Simulation summary

DD-RSH-CAM predicts that trigonal strontium tin vanadium oxide (SrSnV$_{2}$O$_{8}$) (#164) ((11-20)-plane biaxial strain: -4.5%, cell clamped out of plane) has a calculated band gap of 6.97 eV.